Computed values

Crystal & System & Method & Remark & Shortest distance from the molecule's O to the surface's Cu [Å] & Height of the precursor's Ru above the undisturbed layer's top heavy atom [Å] & Net Bader charge of the adsorbed molecule [e] \\
\hline
bare copper(111) & RuO4 adsorbed on a full inhibitor layer of methanesulfonic acid (bound by MeSO3H → CH3SO3* + ½ H2; 5.4 per nm²), less one molecule per cell,, 1.48 nm² surface unit cell & r²SCAN+rVV10 & the inhibitors move aside, over an unknown barrier; the reference layer relaxed to a lower form & 2.00 & -1.0 & -1.01 \\